Simulation summary

MACE-MPA-0 (machine-learned potential) predicts that CrCu2Pd intermetallic (#123) has an elastic stiffness coefficient c44 of 85.32 GPa, a Poisson's ratio (Voigt–Reuss–Hill average) of 0.318, a longitudinal sound speed in the polycrystalline material of 4.909 km s⁻¹, a transverse acoustic velocity vT in polycrystalline form of 2.535 km s⁻¹ and a Debye temperature ΘD from the average sound velocity of 353.3 K. MACE-MPA-0 (machine-learned potential) gives the barium lanthanum copper oxide BaLaCuO4 (#107) an elastic stiffness coefficient c44 of 52.81 GPa, a Poisson's ratio (Voigt–Reuss–Hill average) of 0.280, a longitudinal sound speed in the polycrystalline material of 4.809 km s⁻¹, a transverse acoustic velocity vT in polycrystalline form of 2.656 km s⁻¹ and a Debye temperature ΘD from the average sound velocity of 360.1 K. SevenNet-l3i5 (machine-learned potential) gives MgBeGe2As4 (I-4) an elastic stiffness coefficient c44 of 25.50 GPa, a Poisson's ratio (Voigt–Reuss–Hill average) of 0.346, a longitudinal sound speed in the polycrystalline material of 4.388 km s⁻¹, a transverse acoustic velocity vT in polycrystalline form of 2.131 km s⁻¹ and a Debye temperature ΘD from the average sound velocity of 251.1 K. DFT-PBEsol predicts that InGa3As2Sb2 (R3m) has an elastic stiffness coefficient c44 of 26.01 GPa, a Poisson's ratio (Voigt–Reuss–Hill average) of 0.265, a Vickers hardness (empirical model) of 4.557 GPa, a longitudinal sound speed in the polycrystalline material of 4.138 km s⁻¹, a transverse acoustic velocity vT in polycrystalline form of 2.339 km s⁻¹ and a Debye temperature ΘD from the average sound velocity of 258.2 K. PET-OMAD-S (machine-learned potential) gives B5Al2P4As3 (#160) an elastic stiffness coefficient c44 of 62.15 GPa, a Poisson's ratio (Voigt–Reuss–Hill average) of 0.244, a Vickers hardness (empirical model) of 10.59 GPa, a longitudinal sound speed in the polycrystalline material of 7.487 km s⁻¹, a transverse acoustic velocity vT in polycrystalline form of 4.355 km s⁻¹ and a Debye temperature ΘD from the average sound velocity of 588.0 K. PET-MAD-S 1.6 (machine-learned potential) predicts that ScPt2Zn3 intermetallic (#191) has an elastic stiffness coefficient c44 of 53.56 GPa, a Poisson's ratio (Voigt–Reuss–Hill average) of 0.333, a longitudinal sound speed in the polycrystalline material of 4.291 km s⁻¹, a transverse acoustic velocity vT in polycrystalline form of 2.145 km s⁻¹ and a Debye temperature ΘD from the average sound velocity of 283.3 K. PET-OMat-S (machine-learned potential) gives Mg3Zn2S3Se2 (R3m) an elastic stiffness coefficient c44 of 17.49 GPa, a Poisson's ratio (Voigt–Reuss–Hill average) of 0.327, a longitudinal sound speed in the polycrystalline material of 5.066 km s⁻¹, a transverse acoustic velocity vT in polycrystalline form of 2.568 km s⁻¹ and a Debye temperature ΘD from the average sound velocity of 299.9 K. PET-OMAD-S (machine-learned potential) gives Mg4IrCu (I422) an elastic stiffness coefficient c44 of 35.81 GPa, a Poisson's ratio (Voigt–Reuss–Hill average) of 0.302, a longitudinal sound speed in the polycrystalline material of 4.491 km s⁻¹, a transverse acoustic velocity vT in polycrystalline form of 2.391 km s⁻¹ and a Debye temperature ΘD from the average sound velocity of 304.6 K. SevenNet-0 (machine-learned potential) gives ScMo2Al4 intermetallic (#139) an elastic stiffness coefficient c44 of 28.05 GPa, a Poisson's ratio (Voigt–Reuss–Hill average) of 0.384, a longitudinal sound speed in the polycrystalline material of 5.972 km s⁻¹, a transverse acoustic velocity vT in polycrystalline form of 2.589 km s⁻¹ and a Debye temperature ΘD from the average sound velocity of 340.3 K. PET-OMAD-S (machine-learned potential) predicts that RuPdSi2 (P4/mmm) has an elastic stiffness coefficient c44 of 40.34 GPa, a Poisson's ratio (Voigt–Reuss–Hill average) of 0.392, a longitudinal sound speed in the polycrystalline material of 5.676 km s⁻¹, a transverse acoustic velocity vT in polycrystalline form of 2.391 km s⁻¹ and a Debye temperature ΘD from the average sound velocity of 341.8 K. PET-OMAD-S (machine-learned potential) gives NbRhIr2 intermetallic (#123) an elastic stiffness coefficient c44 of 209.2 GPa, a Poisson's ratio (Voigt–Reuss–Hill average) of 0.239, a longitudinal sound speed in the polycrystalline material of 5.535 km s⁻¹, a transverse acoustic velocity vT in polycrystalline form of 3.240 km s⁻¹ and a Debye temperature ΘD from the average sound velocity of 438.5 K. N12 predicts that the silver copper indium telluride AgCuIn2Te4 (#121) has an elastic stiffness coefficient c44 of 24.13 GPa, a Poisson's ratio (Voigt–Reuss–Hill average) of 0.321, a longitudinal sound speed in the polycrystalline material of 3.330 km s⁻¹, a transverse acoustic velocity vT in polycrystalline form of 1.710 km s⁻¹ and a Debye temperature ΘD from the average sound velocity of 180.3 K. PET-OMAD-S (machine-learned potential) predicts that scheelite-type LuVO4 (I41/a) has an elastic stiffness coefficient c44 of 46.55 GPa, a Poisson's ratio (Voigt–Reuss–Hill average) of 0.308, a longitudinal sound speed in the polycrystalline material of 4.998 km s⁻¹, a transverse acoustic velocity vT in polycrystalline form of 2.634 km s⁻¹ and a Debye temperature ΘD from the average sound velocity of 390.6 K. SevenNet-l3i5 (machine-learned potential) predicts that CdZnSi2Sb4 (#82) has an elastic stiffness coefficient c44 of 18.65 GPa, a frequency of the highest optical mode at Γ in the computed cell of 301.9 cm-1, a Poisson's ratio (Voigt–Reuss–Hill average) of 0.334, a longitudinal sound speed in the polycrystalline material of 3.438 km s⁻¹, a transverse acoustic velocity vT in polycrystalline form of 1.716 km s⁻¹ and a Debye temperature ΘD from the average sound velocity of 185.3 K. PET-OMAD-S (machine-learned potential) gives the zirconium hafnium aluminum carbide ZrHf3Al2C2 (#156) an elastic stiffness coefficient c44 of 90.23 GPa, a Poisson's ratio (Voigt–Reuss–Hill average) of 0.213, a longitudinal sound speed in the polycrystalline material of 5.219 km s⁻¹, a transverse acoustic velocity vT in polycrystalline form of 3.151 km s⁻¹ and a Debye temperature ΘD from the average sound velocity of 408.0 K. PET-OMAD-S (machine-learned potential) gives the zirconium vanadium nitride ZrV2N (#129) an elastic stiffness coefficient c44 of 30.27 GPa, a Poisson's ratio (Voigt–Reuss–Hill average) of 0.345, a longitudinal sound speed in the polycrystalline material of 6.595 km s⁻¹, a transverse acoustic velocity vT in polycrystalline form of 3.207 km s⁻¹ and a Debye temperature ΘD from the average sound velocity of 459.6 K.